First-principles data

According to vdW-DF-C09, a neutral iridium monovacancy in tetragonal Ba2Ir2SnSi [P4mm] (calculated in a cell of 24 atoms) has a DOS within ~0.4 eV of E_F of 0.590 states/eV per atom.
According to HSE06, Bi substituting for Pb in pyrite-type PbO2 [Pa-3] (1 in 16) has a calculated HOMO-LUMO gap of 0.000 eV.
According to PBEsol, monoclinic Fe3Ni8 [C2/m] has a magnetization M of 1.17 Bohr magnetons per atom.
At the HSE06 level, the (100) surface plane of orthorhombic Sc2Te3 (scandium sesquitelluride) [Fddd] (4.1 Å thick) shows a surface energy of 0.55 J/m^2.
At the BEEF-vdW level, a neutral silver monovacancy (next to 10 Ag and 2 Ir) in tetragonal IrAg8 [I4/mmm] (27-atom simulation cell, Ir-rich chemical potentials) (remark: doubtful: it includes the strain energy of another functional's geometry) shows an energy of formation of 1.04 eV.
At the PBEsol+DMFT level, half-Heusler MnPtSn [F-43m] shows a largest local d moment surviving at long times in the paramagnet of 3.903 μ_B and a largest instantaneous d-shell magnetic moment of 4.005 μ_B.
According to r²SCAN+rVV10, a neutral Cr-on-Mg antisite (next to 1 Cr, 1 Ga and 10 Mg) in Mg14CrGa [P-6m2] (32-atom cell, from the pure elements) (remark: doubtful: it includes the strain energy of another functional's geometry) has an energy of formation of 0.83 eV.
At the PBEsol level, the (100) surface of In3Al2Sb5 [Imm2] (4.5 Å film) shows a VBM depth below vacuum of 4.95 eV.
According to MACE-MPA-0 (machine-learned potential), cubic Sr2CrNbO6 [Fm-3m] (remark: not the ground state) has an atomic volume of 12.9 Å³/atom.
According to r²SCAN, hafnium substituting for zirconium in rhombohedral ScZrP2 [R-3m] (substituted fraction x = 1/7) has a DOS within ~0.4 eV of E_F of 0.349 states/eV per atom.
According to DD-r²SCANH, monoclinic Ba2OFAt [C2/m] has a calculated max. energy gap near E_F of 5.205 eV and a calculated HOMO-LUMO gap of 5.205 eV.
At the PBEsol level, Ag substituting for Cu in V2PdCu [P4/mmm] (1 in 8) shows a DOS within ~0.4 eV of E_F of 1.024 states/eV per atom.